Calculated properties

Q: What does GGA-PBEsol give for CGe$_{5}$Sn$_{2}$ (space group Cmm2) (+1.6% equibiaxial strain in (100)) (remark: without LO-TO splitting)?
A: The highest-frequency Γ mode without LO–TO splitting is 471 cm^-1.